First-principles data

Sc3Ti2TaN6 (C2/m), neutral Sc vacancy (site 2 of 2), 36-atom cell by r2SCAN meta-GGA => near-Fermi-level density of states (DOS, window half-width ≈ 0.4 eV) 0.295 states/eV per atom
YMnPdSi2, (100) film, about 8 Å thick, with Fe for the outermost Mn by HSE06 hybrid DFT (remark: doubtful) => vacuum work function 4.05 eV
Nb2TiGe2 (P4/mbm) by WC (remark: doubtful: it includes the strain energy of another functional's geometry) => ΔHf -0.58 eV atom⁻¹
Mg4MnSTe4 (I-4) by HSE06 hybrid DFT => largest local spin magnetic moment μ_spin 4.550 μB
MgTi (P4/nmm), (101) slab, d_slab = 16.4 Å by DFT-LDA => near-Fermi-level density of states (DOS, window half-width ≈ 0.2 eV) 0.775 states/eV per atom
Hf2CoNi6 (C2/m) by r2SCAN meta-GGA => average volume per atom 12.5 A^3/atom
YScNi2Zn (Imm2), (100) slab, d_slab = 10.3 Å by DFT-LDA (remark: doubtful: it includes the strain energy of another functional's geometry) => surface energy per unit area 1.70 J/m^2
W5MoAl2 (P-4m2), neutral Mo vacancy, 32-atom cell, from the pure elements by HSE06 hybrid DFT (remark: doubtful: it includes the strain energy of another functional's geometry) => formation enthalpy 4.10 eV
CoNi3Al3 (Imm2), (100) slab, d_slab = 4.0 Å by HSE06 hybrid DFT (remark: doubtful: it includes the strain energy of another functional's geometry) => surface energy per unit area 1.88 J/m^2
delafossite ScAgO2 (R-3m) by r2SCAN meta-GGA => ΔHf -2.51 eV atom⁻¹
PbCdSn2Te4 (C2/m), (010) surface, 11.1 Å film by HISS => ionisation energy 4.77 eV
TiSnPt2S8 (P2/m), neutral Sn_{S} center (site 4 of 4), 24-atom cell, μi = μi(pure element) by rVV10 => formation enthalpy 0.65 eV
Ca4Cu3NiSi8 (C2/m) by GGA-PBEsol => incompressibility 79 GPa
BaHgSnS4 (Ama2), Cs_{Ba} center, 1/4 substitution by r²SCAN+SOC => substitution energy 3.93 eV
Sr2ZnGa4Ge3 (P-4m2) by SOGGA => near-Fermi-level density of states (DOS, window half-width ≈ 0.4 eV) 0.309 states/eV per atom
OII-hafnium(IV) oxide, Mn_{Hf} center, 1/8 substitution by r²SCAN+rVV10 (remark: doubtful: differences from other cells or methods may come from unequal k-meshes, smearings or other settings) => largest local spin magnetic moment μ_spin 2.696 μB
CoPtZn2 (Fm-3m), (110) slab, d_slab = 8.3 Å by HSE06 hybrid DFT => calculated electronic band gap 0.00 eV
Sn3ZnO4 (Amm2), sheet, 1 layer thick by BEEF-vdW => average electron effective mass 2.03 mₑ
SrAg2GaSn (Imm2), neutral Ga_{i} center, calculated in a cell of 25 atoms by HISS => near-Fermi-level density of states (DOS, window half-width ≈ 0.4 eV) 0.279 states/eV per atom
CaMgPd, (100) film, roughly 14 Å in thickness, outermost Mg sites occupied by In by r2SCAN meta-GGA => vacuum work function 3.90 eV
W2SnTe2S2Se2 (P1) by MACE-MPA-0 (machine-learned potential) (remark: doubtful: it includes the strain energy of another functional's geometry) => ΔH_mix relative to W2SnS4Se2 (Cm) and W2SnTe4Se2 (Cm) 13.67 meV/atom
Ni2Sn3 (R-3c) by HSE06 hybrid DFT => near-Fermi-level density of states (DOS, window half-width ≈ 0.2 eV) 0.353 states/eV per atom
WMo4Rh5 (P4/mmm), Pd_{Rh} center (site 3 of 3), doped with 20% palladium by r²SCAN+D3(BJ)+SOC => near-Fermi-level density of states (DOS, window half-width ≈ 0.4 eV) 0.641 states/eV per atom
Sn3Si4 (C2/m), neutral Vac_{Sn} center (site 3 of 3), calculated in a cell of 42 atoms by r2SCAN meta-GGA => near-Fermi-level density of states (DOS, window half-width ≈ 0.4 eV) 0.141 states/eV per atom
trigonal Na3InCl6 (P-31c), (0001) slab, d_slab = 6.2 Å by mTASK => calculated direct band gap 5.959 eV
Hf6In2N (Fm-3m), neutral Vac_{In} center, calculated in a cell of 36 atoms by HSE06 hybrid DFT => near-Fermi-level density of states (DOS, window half-width ≈ 0.4 eV) 0.691 states/eV per atom
elemental iron (P6/mmm) by MGGAC => total magnetic moment per atom 2.67 μ_B/atom [measured: Fe (cubic): saturation moment per atom 2.22 μB (low temperature)]
Ti2PtAl3 (P63/mmc), (10-10) surface, 8.9 Å film by GGA-PBEsol => surface energy per unit area 1.70 J/m^2
CdZn5Se4Te2 (Cm), Au_{Zn} center (site 5 of 5), 1/15 substitution by HSE06 hybrid DFT => calculated largest energy gap near the Fermi level 1.343 eV, calculated highest occupied to lowest unoccupied eigenvalue gap 0.000 eV
CuGaOS (P2_1/c), (001) slab, d_slab = 8.8 Å by GGA-PBEsol => surface energy per unit area 0.69 J/m^2
LaTaSi3 (P6_3/mmc), (11-20) slab, d_slab = 9.3 Å by PET-OMAD-S (machine-learned potential) => surface energy per unit area 1.63 J/m^2
tristrontium dibismuthide (R-3), Sb_{Bi} center, 1/12 substitution by PBE0+SOC (remark: doubtful: the k-mesh, or the interpolation on it, may be too coarse) => calculated largest energy gap near the Fermi level 0.514 eV, calculated highest occupied to lowest unoccupied eigenvalue gap 0.514 eV